[HSEsol] cubic ordered In0.25Al0.75P (P-43m): calculated band gap = 2.29 eV
[r2SCAN+rVV10] monoclinic AcThPSe3 (P2_1/m): calculated band gap = 0.09 eV
[r2SCAN+U] monoclinic Nd2MnPdO6 (P2_1/c) (remark: 4f levels left out): calculated band gap = 0.55 eV
[r2SCAN+rVV10] triclinic PdTeCl2 (P-1): calculated band gap = 1.17 eV
[hybrid DFT (HSE06)] orthorhombic Mg4FeH6 (Cmmm): calculated band gap = 1.41 eV
[an optimally tuned hybrid with spin-orbit coupling] orthorhombic LuSBr (Pmmn): calculated band gap = 4.65 eV
[DFT (r2SCAN)] NaGdSiS4 (P21/c): calculated band gap = 2.86 eV
[hybrid DFT (HSE06)] PbS (I41/amd): calculated band gap = 1.70 eV [expt.: PbS (rock salt): band gap = 0.4 eV (end member of PbS-SrS alloy series)]
[DFT (r2SCAN)] triclinic NaLuAu2Cl6 (P-1): calculated band gap = 2.72 eV
[DFT (r2SCAN)] rhombohedral SrPaCu10 (R3m): calculated band gap = 0.00 eV
[hybrid DFT (HSE06)] triclinic PdSeIBr (P-1): calculated band gap = 1.31 eV
[an optimally tuned hybrid with spin-orbit coupling] B2SeS (R3m): calculated band gap = 3.18 eV
[hybrid DFT (HSE06)] TiWCo2Si2 (I-42d): calculated band gap = 1.47 eV
[DFT (r2SCAN)] monoclinic Ra2AcBiO6 (P2_1): calculated band gap = 2.42 eV
[DD-r2SCANH with spin-orbit coupling] monoclinic CsB3O5 (cesium triborate) (Cc): calculated band gap = 9.44 eV [expt.: CsB3O5 (P212121): optical gap = 7.42 eV (absorption edge)]
[hybrid DFT (HSE06)] tetragonal CsCaBr2Cl (P4/mmm): calculated band gap = 5.93 eV